{"compound": "Cs2PbBr2ClI", "space_group": "I4mm", "method": "PET-OMAD-S (machine-learned potential)", "heat of formation [eV/atom]": -1.51}
{"compound": "MgHgBeS3", "space_group": "Imm2", "method": "PET-OMAD-S (machine-learned potential)", "remark": "without LO-TO splitting", "ω_max(Γ) [cm-1]": 530}